First-principles data

Compound; Space group; Method; Bulk elastic modulus [GPa]
Li3Pd; Fm-3m, no. 225; DFT-r2SCAN; 38
La5Zr3N8; R-3m, no. 166; DFT-r2SCAN; 172
thiospinel CuZr2S4; -; DFT-r2SCAN; 94
Li3LaPt2; C2/m, no. 12; DFT-r2SCAN; 55